DFT results

compound, space group, functional, calculated electronic band gap [eV]
Ba1 Cl2 H1, P2/m, DFT-PBEsol, 5.5